Computed values

We ran hybrid DFT (HSE06) on a near-interfacial (V_O + 2 H) defect in the a-Al$_2$O$_3$/bixbyite In$_2$O$_3$(001) heterostructure (z = 0.1 Å into amorphous Al$_2$O$_3$, with z = 0 at interface 1) (remark: one site in one model; a nearby site is lower; a lower state of another sort isn't counted; a lower structure may be missing; the passivant doesn't stay bonded at the defect; binding against interstitial H probably comes from the glass's unlike sites, not an attraction; the defect moves or rebonds away from this site; includes a wider rearrangement of the stack; an unsure charge correction; not checked against measurements) and found that its binding energy (positive if bound) relative to 2 separate atoms of interstitial H 4.9 Å into the amorphous Al2O3 (Fermi level at mid-gap of bixbyite In2O3) is 0.99 eV.